Simulation summary

Q: What does DFT-r2SCAN give for hexagonal intermetallic Ca2YGa6 [P6/mmm]?
A: The stiffness coefficient c11 is 166 GPa, the stiffness coefficient c12 is 37.4 GPa, the stiffness coefficient c13 is 22.1 GPa, the stiffness coefficient c33 is 87.1 GPa and the stiffness coefficient c44 is 36.9 GPa.